Crystal  System  Theory  Remark  Bond dissociation energy at 0 K [eV]
gas-phase dissociation La(NH2)(NMe2)2 → La(NH2)(NMe2) + NMe2  -  r²SCAN-D4//ωB97X-D3(BJ)  not checked against measurements  3.23
the gas-phase dissociation AlMe3(NMe3) → AlMe3 + NMe3  -  CCSD(T)//ωB97X-D3(BJ)  not checked against measurements  1.24
gas-phase dissociation ScCl2(NEt2) → ScCl2 + NEt2  -  CCSD(T)//ωB97X-D3(BJ)  not checked against measurements  4.39
gas-phase dissociation Nb(iPr)F4 → Nb(iPr)F3 + F  -  r²SCAN-D4//ωB97X-D3(BJ)  not checked against measurements  5.59
cleavage of the NbFCl3–Cl bond in gas-phase NbFCl4  -  CCSD(T)//ωB97X-D3(BJ)  not checked against measurements; some of this molecule's thresholds have a large triples correction  3.07
gas-phase dissociation TeH(NEt2) → Te(NEt2) + H  -  CCSD(T)//ωB97X-D3(BJ)  not checked against measurements  2.50
gas-phase dissociation Si(OMe)3(acac) → Si(OMe)2(acac) + OCH3  acac: acetylacetonato  ωB97M-V//ωB97X-D3(BJ)  not checked against measurements  3.02
cleavage of the AsCl(NiPr2)–Cl bond in gas-phase AsCl2(NiPr2)  -  ωB97M-V//ωB97X-D3(BJ)  not checked against measurements  3.34
dissociation of gaseous La(OAc)3 into La(OAc)2 and OAc  -  ωB97M-V//ωB97X-D3(BJ)  not checked against measurements  6.11
the gas-phase dissociation SiCl3(iPr-amd) → SiCl3 + iPr-amd  iPr-amd: N,N'-diisopropylacetamidinato  ωB97M-V//ωB97X-D3(BJ)  not checked against measurements  4.36
gas-phase dissociation SnH3(OSiMe3) → SnH2(OSiMe3) + H  -  CCSD(T)//ωB97X-D3(BJ)  not checked against measurements  3.18
the gas-phase dissociation TiCl3(dmp) → TiCl3 + dmp  dmp: 3-dimethylaminopropyl  PBE0-D3(BJ)//ωB97X-D3(BJ)  not checked against measurements  2.67
gas-phase dissociation Mg(SiMe3)Cl → MgCl + SiMe3  -  B2GP-PLYP-D3(BJ)//ωB97X-D3(BJ)  not checked against measurements  2.38
gas-phase dissociation NbF5(NCMe) → NbF5 + MeCN  NCMe: acetonitrile  r²SCAN-D4//ωB97X-D3(BJ)  not checked against measurements  0.84
gas-phase dissociation Mn(iPr-amd)2 → Mn(iPr-amd) + iPr-amd  iPr-amd: N,N'-diisopropylacetamidinato  ωB97M-V//ωB97X-D3(BJ)  not checked against measurements  4.20
gas-phase loss of THF from NbCl5(thf)  thf: tetrahydrofuran  B2GP-PLYP-D3(BJ)//ωB97X-D3(BJ)  not checked against measurements  1.08